When CaBe2Ge2-type Pt₂SrAs₂ (r²SCAN geometry) is calculated with r2SCAN + spin-orbit coupling, the average Fermi velocity is 5.00 ×10⁵ m/s.

We ran ωB97M-V/SMD//B3LYP-D4 on the first transition state in the aqueous cleavage of the Si-O bond of Si(OH)2-O in the ring Si(OH)2O(Si(OH)2O)2 (a cluster model of strained SiO2) by F⁻ (3 further explicit waters, etchant at 1 mol/L, associative path; at this point: Si-F forms) and found that its Si–O(leaving group) Wiberg bond index is 0.67, its charge of the central Si in Knizia's intrinsic atomic orbital scheme is 1.91 e, its IAO charge q(O) of the leaving atom is -1.03 e and its Wiberg bond order of the Si–F bond being formed is 0.25.

We ran LAK ΔSCF on r2SCAN geometries on an O atom (of a hydroxyl; neighbours Zn at 2.06 Å (which has 4 O), Zn at 2.11 Å (4 O), In at 2.25 Å (6 O); H at 1.001 Å; 1.0 Å from the defect) at interstitial H (charge +1; as a hydroxyl; nearest metals Zn at 2.4 Å, Zn at 2.5 Å, In at 2.5 Å, Zn at 2.5 Å and Ga at 2.6 Å) in amorphous In-Ga-Zn-O (In:Ga:Zn = 5:1:6) (remark: a learned potential made the glass; without the cell's charged background, about 0.2 eV higher per unit of positive charge) and found that its O 1s core-level shift (CLS) from the mean O binding energy in the pristine film is 1.47 eV.

We ran LAK on r2SCAN geometries on an H atom (neighbours In at 2.27 Å (which has 4 O), In at 2.35 Å (6 O); nearest O at 2.10 and 2.27 Å) with the most spin in its sphere at interstitial H (charge 0; as H on metal; nearest metals In at 2.3 Å, Ga at 2.3 Å, In at 2.4 Å, Ga at 2.4 Å and Ga at 2.9 Å) in amorphous In-Ga-Zn-O (In:Ga:Zn = 2:2:1) (remark: a learned potential made the glass; this form is never the stable one in HSE06) and found that its s-orbital spin population in the atom's PAW sphere is 0.308 electrons.

When a V_O centre in the near-interface region of the SiO₂/4H-SiC(11̄00) system (4.6 Å from interface 2 in a-SiO₂, coordinated by 2 Si) is calculated with DFT-HSE06 (remark: one site in one model; this method missed its lab check), the (+1/0) charge transition level above the VBM of 4H-SiC is 2.12 eV, the E_CBM − ε(+1/0) in 4H-SiC is 1.01 eV, the +1/0 CTL referenced to the VBM of amorphous SiO₂ is 4.49 eV and the trap depth below the conduction band of amorphous SiO₂, +1/0 transition is 2.98 eV.

When interstitial H in amorphous InGaZnO4 of low density (5.53 g/cm³) (mean over sites) is calculated with DFT-r2SCAN (remark: a learned potential made the glass; not checked against measurements; in r2SCAN it would probably ionise first at some sites), the E_a,min of a single metal-to-metal H hop, q = -1 is 0.89 eV.

When the band of the Mo-O stretch of O bonded to Mo and Si (mixed with the Si-O stretch of O bonded to Mo and Si; motion of the slab's own bonds; one mode per cell) at the reacting site after the step O-H* + MoO2Cl2 → O-MoO2Cl* + HCl on Si(100)-2×1 saturated with one OH and one H per dimer (OH groups aligned on one side of the row) (computational cell 1.2 nm² in area) is calculated with DFT-PBEsol (remark: not checked against measurements; the product may have lower forms; rough, from few k-points), the per-cell infrared absorption intensity summed over x and y in the surface plane is 31 km/mol.

When an O atom (bonded to 2 In and 1 Ga; to 3 In and 1 Ga without the defect; 2.48 Å from the defect) at an O vacancy (charge +2; the missing O was bonded to 3 In and 1 Ga; nearest metals In at 2.4 Å, In at 2.4 Å, In at 2.7 Å, Ga at 3.0 Å and Ga at 3.5 Å) in indium gallium oxide (amorphous, 3 In per 1 Ga) is calculated with LAK on r2SCAN geometries (remark: such values missed their lab check; a learned potential made the glass; includes a lasting rearrangement of the glass; the sign means little, as η is near 1), the oxygen-17 quadrupolar coupling C_Q is 4.24 MHz.

When the reaction Hf(NMe2)4 → Hf(NMe2)3* + NMe2* (Hf(NMe2)4 = tetrakis(dimethylamido)hafnium) at a full inhibitor layer of methanesulfonic acid (bound by MeSO3H → CH3SO3* + ½ H2; 5.7 per nm²) on bare ruthenium(0001) (A = 1.57 nm², P = 10 Pa) is calculated with transition-state theory on rev-vdW-DF2//r2SCAN+rVV10 (remark: not checked against measurements; a structure isn't fully relaxed; an inhibitor lifts off the surface, over an unknown barrier; from a constrained structure, not a true saddle; includes a rearrangement of the surface; the final products' energy is unknown; the inhibitors move aside, over an unknown barrier; with estimated vibrations), the log10 of the net rate per site in s⁻¹ at 150 °C, ignoring competing reactions is -46.0, the log10 of the net rate per site in s⁻¹ at 250 °C, ignoring competing reactions is -38.5 and the log10 of the net rate per site in s⁻¹ at 350 °C, ignoring competing reactions is -33.4.

We ran transition-state theory on ωB97M-V//r2SCAN+rVV10 on the reaction [C2F3O2]* + Hf(NMe2)4 → NMe2* + [C2F3O2]Hf(NMe2)3 (Hf(NMe2)4 = tetrakis(dimethylamido)hafnium) at a full inhibitor layer of CF3COOH (bound by CF3COOH + OH* → C2O2F3* + H2O; 3.4 per nm²) on non-crystalline SiO₂ with 4.1 surface OH groups per square nanometer (A = 1.45 nm², P = 10 Pa) (remark: not checked against measurements; a higher saddle may lie on the way; from a constrained structure, not a true saddle; one patch of a glass that a learned potential made; the by-product is still bonded; the separated products may be too high; the slab has a lower form; with estimated vibrations) and found that its log10 of the net rate per site in s⁻¹ at 150 °C, ignoring competing reactions is 2.3, its log10 of the net rate per site in s⁻¹ at 250 °C, ignoring competing reactions is 0.8 and its log10 of the net rate per site in s⁻¹ at 350 °C, ignoring competing reactions is -0.1.

When a substitutional Co impurity at the Zr site in monoclinic ZrO₂ in P2₁/c (total magnetization (μB): 5 for q = 0, 4 for q = -1) is calculated with DD-r2SCAN, the mass-weighted structural difference ΔQ = (Σ m_i ΔR_i²)^½ between charge states 0 and -1 is 2.92 amu^½ Å and the maximum atomic displacement between charge states 0 and -1 is 0.24 Å.

When Ge–Si bond cleavage in Ge(SiH₃)(OH)₂-SiH₃ (a cluster model of SiGe) by NH₂O⁻ in aqueous solution (1 M etchant, 3 more waters treated explicitly, associative channel) is calculated with ωB97M-V/SMD//B3LYP-D4 (remark: this method missed its lab check), the ΔE_elec of the reactant complex vs. separated reactants is -66.0 kJ/mol, the electronic energy of TS1 (Ge–O bond formation and H transfer) relative to the separated reactants is -40.1 kJ/mol, the electronic energy of INT1 (adduct) relative to the isolated reactants is -65.5 kJ/mol, the electronic energy of the second saddle point (Ge-Si breaking) relative to the separated-reactant asymptote is 6.6 kJ/mol, the INT2 electronic energy relative to infinitely separated reactants (bond broken, new substituent on the central atom) is 0.1 kJ/mol and the E_elec(TS3, H transfer) − ΣE_elec(isolated reactants) is 22.2 kJ/mol.

When the elementary step Hf(NH₂)I₄* → Hf(NH)I₄* + H* at the Hf/N-terminated (100) surface of HfN is calculated with rev-vdW-DF2 (remark: the program warned about an electronic state), the nitrogen-hydrogen distance in the activated complex (bond being broken) is 1.43 Å, the imaginary frequency of the transition state (magnitude, rigid slab) is 1391 cm^-1, the net charge on the adsorbate at the saddle point (Bader partitioning) is -1.02 e and the ZPE(TS) − ZPE(reactant state) is -0.15 eV.

When SiF2 adsorbed on Si-terminated NbSi2(10-12) is calculated with detailed balance with unit sticking on optB88-vdW//rev-vdW-DF2 (remark: the same calculation in rev-vdW-DF2 missed its lab check on binding energies), the log10 of the thermal desorption rate constant k_des in s⁻¹ at 200 °C is -1.4, the log10 of the thermal desorption rate constant k_des in s⁻¹ at 300 °C is 1.7 and the log10 of the thermal desorption rate constant k_des in s⁻¹ at 400 °C is 3.8.

We ran ωB97X-D3(BJ) on gaseous ScCl2⁻ (singlet, anion of: scandium dichloride) and found that its Hirshfeld charge on Sc is -0.15 e and its Hirshfeld partial charge on each chlorine atom is -0.42 e.

When tricarbonyl(trimethylenemethane)ruthenium adsorbed on a full inhibitor layer of 3-hexyne (bound by hexyne + H* → C6H11*; 2.5 per nm²), less one molecule per cell, on non-crystalline HfO₂ with 6.7 surface OH groups per square nanometer (A = 1.19 nm², P = 10 Pa) is calculated with transition-state theory on HSE06-D3(BJ)//r2SCAN+rVV10 (remark: not checked against measurements; one patch of a glass that a learned potential made; with estimated vibrations), the log10 θ_eq of the intact molecule at 250 °C, neglecting reactions is -5.8.

When a Zn atom (bonded to 3 O; to 4 O without the defect; 1.98 Å from the defect) at an O vacancy (charge 0; the missing O was bonded to 2 In and 2 Zn; nearest metals In at 1.8 Å, Zn at 2.0 Å, Zn at 2.1 Å, In at 2.4 Å and Zn at 3.2 Å) in amorphous In-Ga-Zn oxide (In:Ga:Zn = 3:1:1) is calculated with DFT-r2SCAN (remark: not checked against measurements; a learned potential made the glass; with the core hole its sign may differ), the initial-state zinc 1s core-electron binding energy minus its mean value in the film without defects is 0.66 eV and the initial-state Zn 1s core-level binding energy shift relative to the same atom in the defect-free structure is 0.81 eV.

When an O atom (bonded to 1 Si at 1.64 Å and 2 Hf at 2.12 to 2.31 Å; 2.6 Å from the defect's centre; 0.2 Å into the amorphous SiO2 from the interface) at interstitial H (charge -1; 0.5 Å into the amorphous SiO2 from the interface) in a stack of amorphous HfO2 on amorphous SiO2 is calculated with DFT-HSE06 (remark: one small model of the interface; includes a wider rearrangement of the stack), the IAO-derived net atomic charge q(O) in the ground state is -0.87 e.

We ran r2SCAN+rVV10 on one Zr atom on a free-standing 1H-MoS₂ sheet with an O impurity on one S site of the upper surface (at the saddle point for penetration through the sheet) and found that its closest Zr–Mo distance is 2.56 Å and its ΔE_def(sheet) is 8.10 eV.

We ran LAK on r2SCAN geometries on an H atom (neighbours Zn at 1.99 Å (which has 4 O), In at 2.21 Å (4 O); nearest O at 2.35 and 2.38 Å) with the most spin in its sphere at interstitial H (charge 0; as H on metal; nearest metals Zn at 2.0 Å, In at 2.2 Å, Zn at 2.6 Å, In at 2.8 Å and In at 3.1 Å) in amorphous In-Ga-Zn-O (In:Ga:Zn = 4:1:1) (remark: a learned potential made the glass; the structure isn't a minimum in HSE06; this form is never the stable one in HSE06) and found that its A_iso(¹H) is 1055 MHz, its principal hyperfine parameter A_ii of ¹H (smallest in magnitude) is 1052 MHz, its ¹H A-tensor principal value (middle by absolute value) is 1054 MHz and its ¹H hyperfine coupling tensor principal component (largest in magnitude) is 1058 MHz.

When the gas-phase dissociative electron attachment e⁻ + IrCp(CO)(SMe2) → IrCp(SMe2)⁻ + CO is calculated with r2SCAN-D4//ωB97X-D3(BJ) (remark: not checked against measurements), the thermodynamic energy threshold E_thr at 0 K is 2.48 eV.

We ran DFT-r2SCAN on an O atom (bonded to 2 In and 2 Zn; 3.73 Å from the defect) at interstitial H (charge -1; as H on metal; nearest metals In at 1.8 Å, In at 2.1 Å, Zn at 2.6 Å, Ga at 3.1 Å and In at 3.2 Å) in amorphous In-Ga-Zn-O (In:Ga:Zn = 3:1:2) (remark: not checked against measurements; a learned potential made the glass; usually not the lowest form at this charge; without the cell's charged background, about 0.2 eV higher per unit of positive charge; with the core hole its sign may differ) and found that its initial-state oxygen 1s core-electron binding energy minus its mean value in the film without defects is 0.11 eV and its initial-state O 1s core-level binding energy shift relative to the same atom in the defect-free structure is 0.16 eV.

When a rearranged form of bare β-Si3N4(0001), after replacing 2 N by 3 O at 5.3 places per nm² (periodic surface cell, 1.50 nm² in area) is calculated with HSE06//r2SCAN+rVV10 (remark: a rebuilt layer, which a real surface needn't reach; the slab may be too thin), the vacuum level offset between the modified and unmodified surfaces (modified minus unmodified), referenced to the bulk-like region of the slab is 1.25 eV.

When the reaction H* + H* → H2(g) (recombinative desorption) with one atom from each of two neighbouring top atoms that aren't dimerised (GeH-H and GeH-H) on H-covered Si(001)-2×1, with its top layer of Ge (slab model with a 2.36 nm² lateral cell) is calculated with transition-state theory on HSE06-D3(BJ)//r2SCAN+rVV10 (remark: r2SCAN+rVV10 missed its lab check on barriers; a lower path may exist), the log10 of the rate constant in s⁻¹ at 400 °C is -2.0, the log10 of the rate constant in s⁻¹ at 600 °C is 1.7, the log10 of the rate constant in s⁻¹ at 800 °C is 4.1 and the log10 of the rate constant in s⁻¹ at 1000 °C is 5.7.